Cs2K2Na4Te3Se in Pm by MACE-MPA-0 (machine-learned potential) → mean atomic volume 37.0 Å^3/atom
ZrHf<sub>4</sub>Co in P4/mmm by DFT-PBEsol → cell length a 3.139 angstrom, unit cell dimension c 11.82 angstrom, density 12.32 g/cc, mean nearest-neighbor separation 2.892 angstrom, mean Hf–neighbor distance (12 nearest neighbors) 3.042 angstrom
LaPtPdIn in P-6m2 by BLYP → density of electronic states g(E) within roughly 0.4 eV on either side of the Fermi level 0.494 states/eV per atom
ordered Pd<sub>2</sub>NiSi<sub>2.5</sub>Ge<sub>1.5</sub> in Cm by DFT-HSE06 → density of electronic states g(E) within roughly 0.4 eV on either side of the Fermi level 0.258 states/eV per atom